DFT results

- FeGeO3(OH) in Pm: r²SCAN+U calculated density 5.21 g/cm3, energy relative to the most stable decomposition products 56 meV atom⁻¹
- HgCs₂Ge in Cmcm, (311) surface: DFT (r2SCAN) (remark: may be polar) γ_surf 0.32 J/m^2
- RbLi2I3 in Imm2: r²SCAN+rVV10 computed bandgap 4.33 eV
- MoTaCN in Cm: DFT (r2SCAN) computed bandgap 0.00 eV
- Ca8Mg2NiPt in P-4m2: DFT (r2SCAN) average interband ε_2 from 800 to 2500 nm 31.8, average C_abs/V of a small sphere in water (λ = 700–1350 nm) 6.0 μm² per μm³, average C_abs/V of a small sphere in water (λ = 400–700 nm) 48.2 μm² per μm³
- AlInSb₂ in I-42d: r²SCAN+rVV10 magnetic moment 0.00 Bohr magnetons per atom
- Sc₃CaCO₃ in I4₁32: DFT (r2SCAN) computed bandgap 0.00 eV
- V₂NH in P-3m1: DFT (r2SCAN) electrical resistivity at 300 K 22.6 micro-ohm cm
- Pd₃MgO₇ in R-3: DFT (r2SCAN) magnetic moment 0.00 Bohr magnetons per atom
- Na3PdH5 in P4/mbm: r²SCAN+rVV10 bulk modulus B_0 30 GPa
- NiCo₈ in I4/mmm: DFT (r2SCAN) bulk modulus B_0 205 GPa
- hexagonal NiSe in P63/mmc: DFT (r2SCAN) bulk modulus B_0 96 GPa